c-Si, B_Si–Si_i pair, charge 0, spin 1/2, about Cs symmetry, nucleus: Si with 4 Si at 2.35 to 2.36 Å, 5.61 Å from the atom with the most spin, mean of 2 alike
functional: DFT-HSE06
remark: this charge is never the stable one; the isotropic part lacks core polarization
²⁹Si Fermi contact term: -22.9 MHz
²⁹Si dipolar hyperfine coupling T (A∥ = a_iso + 2T): -2.27 MHz